Calculated properties

| crystal | space group | functional | result |
|---|---|---|---|
| triclinic V$_{3}$OF$_{11}$ | P1 | r2SCAN+U+rVV10 | electron effective mass m* (in-plane) 15 m0; n-type DOS effective mass 10 m0; N$_{c}$ at room temperature 8e+20 cm^-3; gap to the next-higher conduction band in the same spin channel 0.01 eV; energy of the opposite-spin conduction band minimum above the CBM 0.09 eV; hole effective mass m$_{p}$* 8.4 m0 |
| Ge3As2P | C2/m | r2SCAN+rVV10 | electron effective mass m* (in-plane) 0.34 m0; n-type DOS effective mass 0.81 m0; N$_{c}$ at room temperature 1.8e+19 cm^-3; energy distance from the lowest conduction band to the next 0.11 eV; hole effective mass m$_{p}$* 0.35 m0; hole mass m$_{h}$ along the layers 0.63 m0 |
| rhombohedral Hg$_{3}$MnBr$_{8}$ | R-3m | r2SCAN+U+rVV10 | electron effective mass m* (in-plane) 0.30 m0; n-type DOS effective mass 0.29 m0; N$_{c}$ at room temperature 3.9e+18 cm^-3; gap to the next-higher conduction band in the same spin channel 0.16 eV; hole effective mass m$_{p}$* 2.6 m0; effective hole mass for density of states calculations 3.7 m0 |
| orthorhombic P$_{2}$S$_{3}$ | Pmn2$_{1}$ | r2SCAN+rVV10 | electron effective mass m* (in-plane) 1.2 m0; n-type DOS effective mass 2.4 m0; N$_{c}$ at room temperature 9.2e+19 cm^-3; energy distance from the lowest conduction band to the next 0.19 eV; hole effective mass m$_{p}$* 2.3 m0; hole mass m$_{h}$ along the layers 3.0 m0 |